## FrBeF3 [Pnma]
r2SCAN shifted to the HSE06 gap results
a-axis refractive index at 589 nm: 1.46
refractive index nb at 589 nm: 1.46
nc(589 nm): 1.47